First-principles data

| formula | symmetry | case | method | work function φ [eV] |
|---|---|---|---|---|
| orthorhombic Sr2Au3As (111) surface | Fmmm | - | r²SCAN | 3.59 |
| Ba3IrN3 | P63/m | (10-11) surface | r2SCAN+rVV10 | 2.12 |
| tetragonal NiAl2 (100) surface | I4/mmm | no spin | r²SCAN | 4.60 |
| A15 Mo3Si (111) surface | - | - | r²SCAN | 4.13 |
| hexagonal Sr5Si7 (10-10) surface | P-62m | - | r2SCAN+rVV10 | 3.46 |
| orthorhombic BaInSb (001) surface | Pnma | - | r2SCAN+rVV10 | 3.60 |
| rhombohedral Fe7Pt6 (01-15) surface | R-3m | - | r²SCAN | 4.47 |
| Ga2As2Te5 | P-3m1 | (0001) surface | r2SCAN+rVV10 | 4.53 |
| BaAgZn | P63/mmc | (10-13) surface | r²SCAN | 2.62 |
| cubic Fe2Pd (311) surface | Fd-3m | - | r²SCAN | 4.29 |
| Ag4Te5S | Pmmn | (111) surface | r²SCAN | 5.07 |
| hexagonal Mn3Ir (10-13) surface | P63/mmc | - | r²SCAN | 4.19 |
| Sc2Ni3Be | R-3m | (02-21) surface, no spin | r²SCAN | 3.89 |
| tetragonal PrCoGe3 (100) surface | I4mm | no spin | r²SCAN | 4.07 |
| SrRhBi2 | Immm | (103) surface | r2SCAN+rVV10 | 3.51 |
| tetragonal Fe5Al2B (001) surface | I4/mcm | - | r²SCAN | 4.37 |
| orthorhombic Fe5Co (100) surface | Cmmm | - | r²SCAN | 4.88 |
| tetragonal Zr5CrSb2 (100) surface | I4/mcm | - | r²SCAN | 3.98 |
| Li2RuO3 | C2/m | (001) surface | r²SCAN | 2.27 |
| cubic CaRh3C (110) surface | Pm-3m | - | r²SCAN | 3.78 |
| monoclinic RhZn6 (20-1) surface | C2/c | - | r2SCAN+rVV10 | 4.68 |
| Sm3Ga2Sn3 | Cmcm | (010) surface | r²SCAN | 4.25 |
| orthorhombic Mg2Pt2Ga (001) surface | Immm | - | r²SCAN | 3.17 |
| monoclinic Sc4SiTe3 (010) surface | P2/c | - | r²SCAN | 3.49 |